| formula | symmetry | case | theory | remark | enthalpy of formation [eV atom⁻¹] |
|---|---|---|---|---|---|
| CuClI | P-1 | - | r2SCAN | - | -0.51 |
| Mg4TiPt5 | P4/mmm | - | r2SCAN+SOC | doubtful: it includes the strain energy of another functional's geometry | -0.89 |
| Ta2WMoO11 | R3m | - | r2SCAN+rVV10 | - | -2.60 |
| SrRuZnP | P4/nmm | - | HSE06 | doubtful: it includes the strain energy of another functional's geometry | -0.70 |
| Cu2InAlTe4 | I-42m | - | WC | doubtful: it includes the strain energy of another functional's geometry | -0.18 |
| Zn4TeS3 | P-43m | - | optB88-vdW | - | -0.83 |
| Pd7Al3 | C2/m | - | vdW-DF3-opt1 | doubtful: it includes the strain energy of another functional's geometry | -0.76 |
| ZnInPS | R3m | - | vdW-DF2 | doubtful: it includes the strain energy of another functional's geometry | -0.51 |
| SrRhZn | P4/nmm | - | AM05 | doubtful: it includes the strain energy of another functional's geometry | -0.29 |
| WReS4 | P-1 | 2D form, 1 layer | rev-vdW-DF2 | doubtful: it includes the strain energy of another functional's geometry | -0.68 |
| PbCdSn2Te2Se2 | Pmmm | - | PBEsol | - | -0.34 |
| BaAu2Al3 | C2/m | - | r2SCAN | - | -0.56 |